Calculated properties

PET-MAD-S 1.6 (machine-learned potential) run on HfTaSSe₃, nanosheet, -0.8% biaxial strain in its plane finished: energy relative to the unstrained cell = 1.406 meV/atom, mean in-plane stress, positive in tension = -0.754 N/m
optB88-vdW run on trigonal ordered InAs₀.₅Sb₀.₅ (space group No. 156), at 3 GPa finished: lowest optical phonon at the zone centre (negative if imaginary) = 21.05 cm⁻¹